Computed values

With AM05, we obtain for Au₃Hf₂Pd (space group P4mm) an electronic DOS in a window of about ±0.2 eV centered on the Fermi energy of 0.297 states/eV per atom.
With r2SCAN+SOC, we obtain for Cu₂LaMg (space group Fm-3m) (+3.6% biaxial strain in the (111) plane, other dimensions held) an electronic DOS in a window of about ±0.2 eV centered on the Fermi energy of 0.743 states/eV per atom, an avg. Fermi velocity vF of 4.201 10⁵ m/s and an average in-plane stress (tensile positive) of 3.680 GPa.
With BEEF-vdW, we obtain for SbSe₂Y₃ (space group Immm) an electronic DOS in a window of about ±0.2 eV centered on the Fermi energy of 0.456 states/eV per atom.
In experiments on unstrained SiSe2 (phase not stated), the band gap is 2.4 eV. With GLLB-SC, we obtain for SiSe2 (space group I-42d) (+3.6% biaxial strain in the (001) plane) a calculated band gap of 4.27 eV.
Calculations on CaLaRh₂ (space group Fm-3m) with DFT-HSE06 yield a calculated band gap of 0.00 eV.
Calculations on C₇Si₄Ti₃ (space group R3m) with BEEF-vdW (remark: without LO-TO splitting) yield a highest-frequency Γ mode without LO–TO splitting of 837 cm^-1.
Calculations on AlN₂Sc (space group P4/mmm) with DD-r2SCANH yield a calculated minimum direct band gap of 1.809 eV.
With DFT-PBEsol, we obtain for I₂KTl (space group R3m) (+1.5% uniaxial strain along [11-20]) a mean atomic volume of 42.5 Å^3/atom.